{"formula": "dissociative electron ionisation of isolated TiH₃Cl to TiH₂Cl⁺ + H + 2e⁻ (cation rearranged)", "xc": "ωB97M-V//ωB97X-D3(BJ)", "remark": "not checked against measurements; unsure, as CCSD(T) disagrees", "thermochemical threshold energy at 0 K [eV]": 9.61}
{"formula": "the gas-phase dissociative ionization e⁻ + ZrCl3(OPh) → ZrCl3 + OPh⁺ + 2 e⁻", "xc": "ωB97M-V//ωB97X-D3(BJ)", "remark": "not checked against measurements", "thermochemical threshold energy at 0 K [eV]": 12.74}
{"formula": "electron-attachment-induced AsH₃ loss from gas-phase WOF₄(AsH₃) giving WOF₄⁻", "xc": "B2GP-PLYP-D3(BJ)//ωB97X-D3(BJ)", "remark": "not checked against measurements", "thermochemical threshold energy at 0 K [eV]": -1.80}
{"formula": "the gas-phase dissociative ionization e⁻ + Zn(NEt2) → Zn + NEt2⁺ (rearranged) + 2 e⁻", "xc": "r2SCAN-D4//ωB97X-D3(BJ)", "remark": "not checked against measurements", "thermochemical threshold energy at 0 K [eV]": 5.77}
{"formula": "gas-phase dissociative ionization e⁻ + NbF4(NHMe) → NbF3(NHMe) + F⁺ + 2 e⁻", "xc": "ωB97M-V//ωB97X-D3(BJ)", "remark": "not checked against measurements", "thermochemical threshold energy at 0 K [eV]": 22.77}
{"formula": "gas-phase ion-pair formation e⁻ + 4-ClC6H4NH2 → C6H5ClN⁺ (SMILES [NH]c1ccc(Cl)cc1) + H⁻ + e⁻", "case": "parent molecule: 4-chloroaniline", "xc": "ωB97M-V//ωB97X-D3(BJ)", "remark": "not checked against measurements", "thermochemical threshold energy at 0 K [eV]": 10.97}
{"formula": "gas-phase dissociative attachment (e + SnF(OH) → OH⁻ + SnF)", "xc": "ωB97M-V//ωB97X-D3(BJ)", "remark": "not checked against measurements", "thermochemical threshold energy at 0 K [eV]": 2.40}
{"formula": "the gas-phase dissociative ionization e⁻ + NbOBr → NbBr⁺ + O + 2 e⁻", "xc": "ωB97M-V//ωB97X-D3(BJ)", "remark": "not checked against measurements", "thermochemical threshold energy at 0 K [eV]": 14.54}
{"formula": "the gas-phase dissociative electron attachment e⁻ + HfF(OH)2 → Hf(OH)2 + F⁻", "xc": "PBE0-D3(BJ)//ωB97X-D3(BJ)", "remark": "not checked against measurements", "thermochemical threshold energy at 0 K [eV]": 3.50}
{"formula": "Ir(CO)⁺ + N₂ + 2e⁻ channel in electron ionization of gas-phase Ir(CO)(N₂)", "xc": "B2GP-PLYP-D3(BJ)//ωB97X-D3(BJ)", "remark": "not checked against measurements", "thermochemical threshold energy at 0 K [eV]": 9.93}
{"formula": "gas-phase ion-pair formation e⁻ + CuCl(py) → Cu(py)⁺ + Cl⁻ + e⁻", "case": "py: pyridine", "xc": "ωB97M-V//ωB97X-D3(BJ)", "remark": "not checked against measurements", "thermochemical threshold energy at 0 K [eV]": 6.79}
{"formula": "gas-phase dissociative attachment (e + SnH(NH₂) → NH₂⁻ + SnH)", "xc": "CCSD(T)//ωB97X-D3(BJ)", "remark": "not checked against measurements", "thermochemical threshold energy at 0 K [eV]": 2.48}
{"formula": "the gas-phase dissociative electron attachment e⁻ + SF5Br → SF5⁻ + Br", "xc": "ωB97M-V//ωB97X-D3(BJ)", "remark": "not checked against measurements", "thermochemical threshold energy at 0 K [eV]": -2.29}
{"formula": "electron-attachment-induced NH₂ loss from gas-phase InF₂(NH₂) giving InF₂⁻", "xc": "CCSD(T)//ωB97X-D3(BJ)", "remark": "not checked against measurements", "thermochemical threshold energy at 0 K [eV]": -0.26}
{"formula": "gas-phase dissociative attachment (e + GeF₂(OH)₂ → OH⁻ + GeF₂(OH))", "xc": "r2SCAN-D4//ωB97X-D3(BJ)", "remark": "not checked against measurements", "thermochemical threshold energy at 0 K [eV]": 2.62}
{"formula": "gas-phase ion-pair formation e⁻ + Ti(OMe)2 → Ti(OMe)⁺ + OCH3⁻ + e⁻", "xc": "PBE0-D3(BJ)//ωB97X-D3(BJ)", "remark": "not checked against measurements", "thermochemical threshold energy at 0 K [eV]": 9.50}